VNiSb in F-43m (transition: Curie) was studied in r2SCAN linear response, Monte Carlo, where its T<sub>C</sub> (linear response) equals 708 K. M-type hexaferrite Fe<sub>12</sub>CaO<sub>19</sub> was studied in r2SCAN linear response, Monte Carlo, where its T<sub>C</sub> (linear response) equals 756 K. Experiment gives it a Curie temperature of 718 K (M-type hexagonal ferrite (magnetoplumbite)).